First-principles data

Formula & Symmetry & Case & Method & Remark & Result \\
\hline
diamond cubic Si & - & complex formed by a Cu interstitial defect and Zn on a lattice site, charge 0, spin 1/2, about Cs symmetry, nucleus: Si with 3 Si at 2.34 to 2.36 Å, 1 Cu at 2.53 Å and 1 Zn at 2.55 Å, with the most spin, mean of 2 alike & DD-PBE0 on HSE06 geometries & the isotropic part lacks core polarization & isotropic ²⁹Si hyperfine coupling a -52.7 MHz; axial ²⁹Si hyperfine coupling b (A∥ = a + 2b) -18.6 MHz \\
amorphous indium gallium zinc oxide with an atomic ratio of In:Ga:Zn = 1:3:6 & - & O atom (neighbours Ga at 1.85 Å (which has 4 O), Ga at 1.85 Å (4 O), Zn at 2.02 Å (3 O); 3.46 Å from the defect) at an O vacancy (charge 0; the missing O was bonded to 1 Ga and 2 Zn; nearest metals Ga at 1.5 Å, Zn at 1.6 Å, Zn at 2.6 Å, Ga at 2.9 Å and Zn at 3.7 Å) & r²SCAN ΔSCF & not checked against measurements; a learned potential made the glass; includes a lasting rearrangement of the glass & core-level O 1s binding-energy shift (relative to its element's mean in the defect-free film) -0.21 eV \\
aqueous half-reaction [CuBr(H2O)4]⁺ + e⁻ ⇌ [CuBr(H2O)3] + H2O & - & - & PBE0-D3(BJ)/SMD//B3LYP-D4 with no outer waters and a literature proton hydration energy & the same calculation in ωB97M-V/SMD missed its lab check; the method's mean absolute error on like measurements is 0.38 V & standard reduction potential vs SHE 0.56 V \\
amorphous InGaZnO$_4$ & - & O atom (bonded to 2 In and 1 Ga at 1.82 to 2.15 Å), undefected host, quenched structure no. 4 & r²SCAN with semicore states & such values missed their lab check; a learned potential made the glass & quadrupole coupling C_Q of ¹⁷O 5.01 MHz \\
MoSi2 & I4/mmm & Mn on Mo's site at the stacking fault on (110), with a shift of 1/4[1-11] & RPBE on r²SCAN geometries & not checked against measurements; the guest's magnetic state differs between sites & segregation energy (on the site nearest the fault plane, negative if bound) -0.178 eV \\
amorphous In-Ga-Zn oxide (In:Ga:Zn = 3:1:1) & - & In atom (bonded to 5 O and 1 H; to 6 O without the defect; 1.84 Å from the defect) at an O vacancy holding one H (charge +1; as H on metal; the missing O was bonded to 2 In and 1 Zn; nearest metals In at 1.8 Å, Zn at 1.9 Å, In at 2.1 Å, In at 3.3 Å and Zn at 3.4 Å) & HSE06 on r²SCAN geometries & such values missed their lab check, which had only other elements; a learned potential made the glass; includes a lasting rearrangement of the glass & quadrupole coupling C_Q of ¹¹⁵In 159 MHz \\
single gas-phase pair of neutral Cr and Cu atoms & - & lowest state identified, negative values mean the copper end is negative & scalar-relativistic r²SCAN & - & dipole moment (1.2 Å apart) -1.06 D; dipole moment (1.3 Å apart) -1.16 D; dipole moment (1.4 Å apart) -1.42 D; dipole moment (1.5 Å apart) -1.59 D; dipole moment (1.6 Å apart) -1.62 D; dipole moment (1.8 Å apart) -1.57 D \\
the hcp Ru(0001) / CrB-type ZrAl(001) junction & - & listed from the bottom up, matched at 8:3 surface cells, strained by up to 2.8%, each crystal's close-packed rows turned from the last one's by 9° & LAK + Landauer transport & the same calculation in r2SCAN missed its lab check on sharp joins of pure metals; an idealized interface & specific resistance 2.63 fΩ m²; mean electron reflection probability (incident from the lower Ru) 85.7 %; mean electron reflection probability (incident from the upper ZrAl) 39.4 %; Landauer conductance per area 0.2375 ×10¹⁵ S/m² \\